Computed values

Within DFT (PBEsol), V substituting for In in chalcopyrite AgInSe2 [I-42d] (1 in 8) is found to have a calculated E_gap (HOMO-LUMO) of 0.000 eV.

A (110)-oriented surface of Fr2KYBr6 [Fm-3m, #225] (d_slab = 8.2 Å) was studied in r2SCAN meta-GGA, where its calculated minimum direct energy gap equals 4.774 eV.

W substituting for Re in ReO2F3 [P21/c] (1 in 8) was studied in r2SCAN meta-GGA, where its net μ_spin per cell equals 1 Bohr magnetons and its largest on-site spin moment equals 0.692 Bohr magnetons.

A (10-10)-oriented surface of YAgSn [P63mc, #186] (d_slab = 12.1 Å) was studied in WC, where its D(E) averaged from about 0.2 eV below to about 0.2 eV above E_F equals 0.473 states/eV per atom.